Crystal  Space group  Case  Functional  Remark  Result
NTi2  P4_2/mnm  vacancy-mediated migration of Ru, on Ti's site, paired with a vacancy of Ti  PBEsol on r2SCAN geometries  not checked against measurements; activation energies built on it missed their lab check  activation energy for migration in three dimensions 2.92 eV; highest transition-state energy among the impurity hops, referenced to the ground-state impurity–vacancy complex 2.92 eV
adatom of aluminum on the C15 Al2Sc(100) surface that ends in a plane of scandium  -  ideal cut, lowest-energy termination  RPBE  the same calculation in r2SCAN missed its lab check on pure metals' adatoms; may include the magnetism of the slab's underside; this ideal face wouldn't be stable in equilibrium  barrier height for defect migration along the slower of two perpendicular surface axes 1.04 eV; hopping barrier in the faster of two perpendicular in-plane directions 0.94 eV
anatase O2Ti  I4_1/amd  interstitial Ga diffusion, path: the lowest for long-range travel, charge +3  DFT-PBEsol  not checked against measurements  E_m 0.77 eV; activation volume for migration (positive when the barrier increases with pressure) 0.3 Å3; ∂E_m/∂ε_biax in the (001) plane, tensile strain positive 36 meV/%; lower limit over orientations of the slope of hopping barrier versus tensile strain, uniaxial loading along [100] -46 meV/%; maximum strain derivative of the migration barrier over orientations, uniaxial stress along [100] (tensile strain positive) 75 meV/%
AlNTi2  P6_3/mmc  migration of the Al vacancy, self-diffusion  optB86b-vdW on r2SCAN geometries  not checked against measurements; activation energies built on it missed their lab check  activation energy for migration within the (001) plane 0.72 eV
TiSi2  Fddd  Al migration by the vacancy mechanism, on Si's site, paired with a vacancy of Si, axes a < b < c  PBEsol on r2SCAN geometries  not checked against measurements; activation energies built on it missed their lab check  activation energy for migration in three dimensions 0.78 eV; highest transition-state energy among the impurity hops, referenced to the ground-state impurity–vacancy complex 0.51 eV
m-O2Zr  -  interstitial Al diffusion, path: the lowest for long-range travel within one plane, charge +3  DFT-HSE06  not checked against measurements  E_m 2.38 eV; activation volume for migration (positive when the barrier increases with pressure) 0.6 Å3; ∂E_m/∂ε_biax in the (001) plane, tensile strain positive -87 meV/%; change in migration barrier per unit tensile strain, uniaxial stress along [100] 75 meV/%
Nb  Im-3m  interstitial Co diffusion  RPBE on r2SCAN geometries  not checked against measurements; activation energies built on it missed their lab check  activation energy for migration in three dimensions 0.05 eV
diffusion of the Al vacancy in bulk RuAl  -  -  RPBE  the same calculation in r2SCAN missed its lab check; not relaxed in its magnetic state  migration energy barrier 2.48 eV
monoclinic HfO2  P21/c  Au migration by the interstitial mechanism, path: the lowest for long-range travel, charge +3  DFT-HSE06  not checked against measurements  E_m 4.07 eV
silicon vacancy on the Ir/Si-terminated (010) face of IrSi in the MnP structure  -  ideal cut  RPBE  the same calculation in r2SCAN missed its lab check on pure metals' adatoms; the perfect crystal would probably distort at 0 K; a lower path may exist; this ideal face wouldn't be stable in equilibrium; the crystal distorts easily, so it may depend on the cell  migration barrier along [100] 1.20 eV; energy barrier to migration at right angles to [100] 1.26 eV
the Al vacancy on Al/Zr-terminated P6/mmm Zr4Al3(10-11)  -  top atoms shifted to the lowest form found in the cut's own cell  RPBE  the same calculation in r2SCAN missed its lab check on pure metals' adatoms; may include the magnetism of the slab's underside; uses lower magnetic states in which it wasn't relaxed  migration barrier along [010] 2.48 eV; sum of formation and migration energies for diffusion along [010], stoichiometric composition at 300 °C 3.43 eV
Re  P6_3/mmc  vacancy-mediated migration of Mo, on Re's site, paired with a vacancy of Re  RPBE on r2SCAN geometries  not checked against measurements  activation energy for migration within the (001) plane 1.56 eV; upper bound on the migration barrier for three-dimensional diffusion 1.63 eV; highest transition-state energy among the impurity hops, referenced to the ground-state impurity–vacancy complex 0.78 eV; E_b(solute–vacancy), with E_b > 0 for attraction 0.12 eV
α-Co  -  Co-vacancy-assisted migration of Co-site Zn, path: the lowest for long-range travel within one plane  DFT-PBEsol  -  E_m 1.09 eV
Al adatom on Al-terminated D023 Al3Zr(001)  -  ideal cut, lowest-energy termination  DFT-PBEsol  the same calculation in r2SCAN missed its lab check on pure metals' adatoms; this ideal face wouldn't be stable in equilibrium  activation energy for migration 0.59 eV; Q (E_f + E_m) for the stoichiometric crystal at 300 °C 0.83 eV; migration barrier counted from the lowest metastable state on its path 0.31 eV
calcium adatom on the calcium-terminated (311) face of C15-phase Al2Ca  -  ideal cut, lowest-energy termination  RPBE  the same calculation in r2SCAN missed its lab check on pure metals' adatoms; this ideal face wouldn't be stable in equilibrium  migration barrier along [0-11] 0.87 eV; sum of formation and migration energies for diffusion along [0-11], stoichiometric composition at 300 °C 1.07 eV; migration energy barrier E_m along [0-11] with respect to the path's lowest metastable configuration 0.70 eV
NTi  Fm-3m  interstitial Zn diffusion  RPBE on r2SCAN geometries  not checked against measurements  activation energy for migration in three dimensions 1.18 eV; transition-state solution energy of Zn, highest saddle, vs. elemental bulk Zn 10.12 eV
B2Zr  P6/mmm  vacancy-mediated migration of Ru, on Zr's site, paired with a vacancy of Zr  optB86b-vdW on r2SCAN geometries  not checked against measurements; an upper bound; activation energies built on it missed their lab check  activation energy for migration within the (001) plane 5.11 eV; upper bound on the migration barrier for three-dimensional diffusion 7.78 eV; highest transition-state energy among the impurity hops, referenced to the ground-state impurity–vacancy complex 4.05 eV
β-Ga2O3  -  interstitial Mn diffusion, path: the lowest for long-range travel along one line, charge +2  DFT-HSE06  not checked against measurements  E_m 0.69 eV
Al3Lu  Pm-3m  Lu self-interstitial  DFT-r2SCAN  this method missed its lab check on diffusion in compounds; its lowest form is Lu on Al's site plus Al interstitial; a lower path may exist  E_m 0.65 eV; diffusion activation energy Q, E_f + E_m, stoichiometric composition at 300 °C 4.38 eV; migration energy referenced to the lowest-energy metastable state on the migration path 0.61 eV
W  Pm-3n  Co migration by the vacancy mechanism, on W's site, paired with a vacancy of W  RPBE on r2SCAN geometries  not checked against measurements  migration energy along [001] 2.81 eV; upper bound on the migration barrier for three-dimensional diffusion 2.85 eV; highest transition-state energy among the impurity hops, referenced to the ground-state impurity–vacancy complex 2.31 eV; E_b(solute–vacancy), with E_b > 0 for attraction 0.11 eV
RhSi  Pnma  Rh-Si divacancy  RPBE  the same calculation in r2SCAN missed its lab check on diffusion in compounds; a lower path may exist  a-axis diffusion barrier 1.42 eV; total activation enthalpy of diffusion along [100], ΔH_f + ΔH_m, at stoichiometry and 300 °C 4.51 eV; migration energy along the b axis 1.37 eV; b-axis diffusion activation energy, E_f + E_m, stoichiometric crystal at 300 °C 4.46 eV; b-direction migration barrier E_m (reference: lowest metastable intermediate on the path) 1.14 eV; E_m along c 1.94 eV
diffusion of the Mo vacancy in bulk C11b MoSi2  -  -  RPBE  not checked against measurements  migration energy barrier 5.33 eV
HfN  Fm-3m  vacancy-mediated migration of Al, on Hf's site, paired with a vacancy of Hf  HSE06 on r2SCAN geometries  not checked against measurements; a hybrid on so coarse a k-mesh is unreliable in a metal; activation energies built on it missed their lab check  activation energy for migration in three dimensions 4.49 eV
Rh_ad on Al/Rh-terminated RhAl(211) (CsCl prototype)  -  ideal cut  DFT-PBEsol  the same calculation in r2SCAN missed its lab check on pure metals' adatoms; a lower path may exist; this ideal face wouldn't be stable in equilibrium  energy barrier to migration at right angles to [01-1] 2.23 eV; total activation energy of diffusion (E_form + E_mig), direction perpendicular to [01-1], stoichiometric crystal at 300 °C 3.45 eV
Zr_ad on Al/Zr-terminated ZrAl(001) (CrB prototype)  -  ideal cut  RPBE  the same calculation in r2SCAN missed its lab check on pure metals' adatoms; its lowest form is Zr on Al's site plus Al adatom; a lower path may exist; uses lower magnetic states in which it wasn't relaxed; this ideal face wouldn't be stable in equilibrium  energy barrier to migration at right angles to [100] 2.15 eV; migration energy perpendicular to [100] referenced to the lowest metastable state on the path 1.70 eV; saddle-point energy for hopping across [100], referenced to the unreconstructed defect 1.19 eV
NNb2  P-31m  vacancy-mediated migration of Al, on Nb's site, paired with a vacancy of Nb  DFT-r2SCAN  not checked against measurements; activation energies built on it missed their lab check  activation energy for migration within the (001) plane 3.04 eV; upper bound on the migration barrier for three-dimensional diffusion 3.46 eV; highest transition-state energy among the impurity hops, referenced to the ground-state impurity–vacancy complex 1.41 eV
CTa  Fm-3m  vacancy-mediated migration of Mo, on Ta's site, paired with a vacancy of Ta  RPBE on r2SCAN geometries  not checked against measurements; a lower path may be missing; activation energies built on it missed their lab check  activation energy for migration in three dimensions 4.85 eV; highest transition-state energy among the impurity hops, referenced to the ground-state impurity–vacancy complex 4.45 eV
diffusion of the interstitial C along the Σ3 (112)[1-10] symmetric tilt grain boundary in CsCl-type NiAl  -  -  DFT-r2SCAN  not checked against measurements  migration barrier along [1-10] 1.28 eV; migration barrier along [11-1] 1.47 eV; excess migration barrier over bulk for the easiest direction 0.85 eV; migration barrier in the easiest direction minus the bulk's, plus the segregation energy -0.31 eV
AlCTi2  P6_3/mmc  interstitial Mo diffusion  optB86b-vdW on r2SCAN geometries  not checked against measurements  activation energy for migration within the (001) plane 0.76 eV; transition-state solution energy of Mo, highest saddle, vs. elemental bulk Mo 2.92 eV
AlPt  P2_13  Pt-Al divacancy  DFT-PBEsol  the same calculation in r2SCAN missed its lab check on diffusion in compounds; a lower path may exist  E_m 1.15 eV; diffusion activation energy Q, E_f + E_m, stoichiometric composition at 300 °C 4.23 eV
alpha-Al2O3  R-3c  Zn migration by the vacancy mechanism, path: the lowest for long-range travel along one line, on Al's site, paired with a vacancy of Al, charge -4  DFT-HSE06  the pair may not be bound; not checked against measurements  E_m 2.34 eV
zinc blende AlAs  -  interstitial O diffusion, path: the lowest for long-range travel, charge 0  DFT-PBEsol  not checked against measurements  E_m 1.02 eV